Simulation summary

[r²SCAN] Y₄Th₃O₁₂ (space group P1): ρ_calc = 7.17 g/cm³, atomization energy per atom = 7.55 eV per atom
[r²SCAN] AgAlTe2 (space group I-42d): ρ_calc = 5.27 g/cm³, formation energy with respect to competing phases = -49 meV per atom, atomization energy per atom = 3.19 eV per atom
[PBE] LiTaWO6 (space group Ima2): ρ_calc = 5.42 g/cm³, formation energy with respect to competing phases = 62 meV per atom, atomization energy per atom = 6.51 eV per atom
[r2SCAN+rVV10] Hf2OSe3 (space group P-3m1): ρ_calc = 7.84 g/cm³, formation energy with respect to competing phases = 46 meV per atom, atomization energy per atom = 6.13 eV per atom
[r²SCAN] Gd₂Al₃Ge₄ (space group Cmce): ρ_calc = 6.52 g/cm³, formation energy with respect to competing phases = 45 meV per atom, atomization energy per atom = 4.28 eV per atom, DOS at the Fermi level = 0.26 per eV per atom
[r2SCAN+rVV10] half-Heusler LaPdBi: ρ_calc = 9.23 g/cm³, formation energy with respect to competing phases = -83 meV per atom, atomization energy per atom = 4.83 eV per atom
[r²SCAN] CaCoIr₂B₂ (space group Cmmm): ρ_calc = 11.27 g/cm³, formation energy with respect to competing phases = 118 meV per atom, atomization energy per atom = 6.10 eV per atom, DOS at the Fermi level = 0.28 per eV per atom
[r2SCAN+D3] iodine (space group I4/mmm): ρ_calc = 4.47 g/cm³, formation energy with respect to competing phases = 189 meV per atom, DOS at the Fermi level = 1.53 per eV per atom [expt.: I2 (rhombic, Cmce): density 4.93 g/cm³]
[r²SCAN] Ba₂NF (space group Cccm): ρ_calc = 5.56 g/cm³, formation energy with respect to competing phases = 25 meV per atom, atomization energy per atom = 4.38 eV per atom
[r2SCAN+rVV10] BaBiO₂Br (space group Cmmm): ρ_calc = 6.59 g/cm³, formation energy with respect to competing phases = 32 meV per atom, atomization energy per atom = 4.55 eV per atom
[r²SCAN] BaBe₂P₂ (space group I4/mmm): ρ_calc = 3.99 g/cm³, atomization energy per atom = 4.14 eV per atom
[r²SCAN] zincblende magnesium sulphide: ρ_calc = 2.07 g/cm³, formation energy with respect to competing phases = 29 meV per atom, atomization energy per atom = 3.97 eV per atom [expt.: MgS (Fm-3m): cohesive energy 4 eV per atom (from formation heats); MgS (cubic, Fm-3m): density 2.68 g/cm³ (298 K)]
[r²SCAN] Hg2CdS3 (space group C2): ρ_calc = 6.91 g/cm³, atomization energy per atom = 2.21 eV per atom
[r²SCAN] Cs₂(OH)₂·H₂O (space group C2): ρ_calc = 3.67 g/cm³, formation energy with respect to competing phases = 17 meV per atom, atomization energy per atom = 3.46 eV per atom
[r²SCAN] LaMnC₂ (space group Amm2): ρ_calc = 6.18 g/cm³, formation energy with respect to competing phases = 4 meV per atom, atomization energy per atom = 5.89 eV per atom, DOS at the Fermi level = 0.23 per eV per atom
[r²SCAN] Gd2YS4 (space group P4/mmm): ρ_calc = 5.23 g/cm³, formation energy with respect to competing phases = 99 meV per atom, atomization energy per atom = 5.69 eV per atom, DOS at the Fermi level = 0.24 per eV per atom
[r2SCAN+rVV10] FeZrI (space group P3̄m1), no spin: ρ_calc = 6.53 g/cm³, atomization energy per atom = 4.52 eV per atom, DOS at the Fermi level = 1.423 per eV per atom
[r2SCAN+rVV10] MoOI₃ (space group P4₂/mnm): ρ_calc = 5.61 g/cm³, atomization energy per atom = 3.42 eV per atom
[r²SCAN] UPtGe (space group Imm2): ρ_calc = 13.96 g/cm³, formation energy with respect to competing phases = -104 meV per atom, atomization energy per atom = 5.88 eV per atom, DOS at the Fermi level = 0.47 per eV per atom
[r²SCAN] Ac₂MgSb₄ (space group P4̄m2): ρ_calc = 6.89 g/cm³, formation energy with respect to competing phases = 21 meV per atom, atomization energy per atom = 3.68 eV per atom, DOS at the Fermi level = 0.23 per eV per atom
[r2SCAN+rVV10] cadmium oxalate (space group I4₁/amd): ρ_calc = 4.07 g/cm³, formation energy with respect to competing phases = 139 meV per atom, atomization energy per atom = 5.28 eV per atom
[r²SCAN] Gd₂GeMoO₈ (space group I4̄): ρ_calc = 6.86 g/cm³, formation energy with respect to competing phases = -48 meV per atom, atomization energy per atom = 6.21 eV per atom
[r2SCAN+rVV10] NbBr₃F₆ (space group C2): ρ_calc = 3.72 g/cm³, formation energy with respect to competing phases = 11 meV per atom, atomization energy per atom = 3.79 eV per atom
[r²SCAN] TaRuSb (space group F-43m): ρ_calc = 11.51 g/cm³, formation energy with respect to competing phases = -150 meV per atom, atomization energy per atom = 6.06 eV per atom